Calculations on HfAu4 (I4/m) with PET-OMAD-S (machine-learned potential) yield a formation energy from the elements of -0.4 eV/atom. With r2SCAN+D3(BJ), we obtain for WMo3S2Se4Te2 (P3m1) (remark: doubtful: it includes the strain energy of another functional's geometry) a formation energy from the elements of -0.6 eV/atom. With HSE06 hybrid DFT, we obtain for Mg2PbCl6 (P-31m) a formation energy from the elements of -1.7 eV/atom. With HSE06 hybrid DFT, we obtain for Zr2Ti2Ru3N7 (R3m) (remark: doubtful: it includes the strain energy of another functional's geometry) a formation energy from the elements of -0.8 eV/atom. Calculations on CeFe2In3 (P6/mmm) with DFT (PBEsol) (remark: doubtful) yield a formation energy from the elements of 0.1 eV/atom. Calculations on RbTaI6 (C2/m) with DFT-LDA (remark: doubtful: it includes the strain energy of another functional's geometry) yield a formation energy from the elements of -1.1 eV/atom. Calculations on WMn2In (P4/mmm) with RPA@PBEsol (remark: doubtful: it includes the strain energy of another functional's geometry) yield a formation energy from the elements of 0.2 eV/atom. With DFT (PBEsol), we obtain for Ga3AsSb2 (Cm) a formation energy from the elements of 0.0 eV/atom. With MACE-MPA-0 (machine-learned potential), we obtain for RuPt3Al4 (P4/mmm) a formation energy from the elements of -0.9 eV/atom. With SCAN+rVV10, we obtain for Pd2AuSn (P4/mmm) a formation energy from the elements of -0.3 eV/atom. With MS-PBEl, we obtain for Y3As2Bi (P-3m1) (P3m1 order with 17% unlike pairs) (remark: doubtful: it includes the strain energy of another functional's geometry) a formation energy from the elements of -1.4 eV/atom. With DFT (PBEsol), we obtain for Sc2O3 (R-3) a formation energy from the elements of -3.6 eV/atom. Experiment gives Sc2O3 (Ia-3) a formation enthalpy of -1906.7 kJ/mol (298 K). With r2SCAN meta-GGA, we obtain for Ti2V4MoWC4 (Cm) a formation energy from the elements of -0.6 eV/atom. With HSE06 hybrid DFT, we obtain for Cd2Sn2Se3Te (Amm2) (remark: doubtful: it includes the strain energy of another functional's geometry) a formation energy from the elements of -0.3 eV/atom. Calculations on Hf4Ta4Ti7Mn (P-43m) with OFR2 yield a formation energy from the elements of 0.1 eV/atom. With MACE-MPA-0 (machine-learned potential), we obtain for BaLaNS (Pca2_1) a formation energy from the elements of -1.6 eV/atom. Calculations on Ag2Cu4Ni3Sn3 (P3m1) with DFT (PBEsol) yield a formation energy from the elements of 0.0 eV/atom. Calculations on CoNiSn2 (P2_1/m) with r2SCAN+rVV10 (remark: doubtful: it includes the strain energy of another functional's geometry) yield a formation energy from the elements of 0.1 eV/atom. With HSE06 hybrid DFT, we obtain for GaB3N3As (P3m1) (remark: doubtful: it includes the strain energy of another functional's geometry) a formation energy from the elements of -0.2 eV/atom. With HSE06 hybrid DFT, we obtain for LiIn2Se3I (Cm) a formation energy from the elements of -0.9 eV/atom. Calculations on ScAgS2O8 (C2/m) with DFT (PBEsol) yield a formation energy from the elements of -1.8 eV/atom. Calculations on Mn2Fe2Pt3 (Imm2) with HSE06 hybrid DFT (remark: doubtful: it includes the strain energy of another functional's geometry) yield a formation energy from the elements of 0.0 eV/atom. With DFT (PBEsol), we obtain for HfIrIn5 (P4/mmm) a formation energy from the elements of -0.1 eV/atom. With rVV10, we obtain for C12H24N2Te2 (P-1) a formation energy from the elements of -0.1 eV/atom.